Simulation summary

asymmetric 50.1° grain boundary (2 -3 0)/(-2 8 -7) (Σ39) in CsCl-type IrAl by RPBE (remark: not checked against measurements) -> grain boundary energy 1.38 J/m²
gas-phase reaction BEt3 + H2S → BEt2(SH) + C2H6 by ωB97M(2)//PBE0-D3(BJ) (remark: not checked against measurements) -> ΔH_298K for the reaction -85.2 kJ mol⁻¹